[vdW-DF-C09] Ba2AlTaO6 (P4/mmm), +1% biaxial strain in the (100) plane (remark: doubtful): direction-averaged hole mass mh (harmonic mean) = 1.354 m_0